r2SCAN+rVV10 with HSE06 band edges run on Bi (0001)/single-layer PtTe2 junction (remark: this method failed a lab check: a barrier's change between two contacts, against spectra) finished: n-type Schottky barrier = 0.445 eV, p-type Schottky barrier = 0.206 eV
GGA-PBEsol run on trigonal Ni3ZnAl6 (P-3m1) finished: net magnetization = 0.00 μ_B/atom
r2SCAN+rVV10 run on two-layer SnPS3 finished: interlayer normal stiffness = 37.3 GPa/nm, shear-mode force constant per unit area = 9.85 GPa/nm, vertical gap between the layers' outermost atomic centres = 3.10 Å
r2SCAN+rVV10 run on Ti (10-10)/SrSnO3 (010) junction (remark: this method failed a lab check: work of separation) finished: interface separation energy = 5.14 J/m^2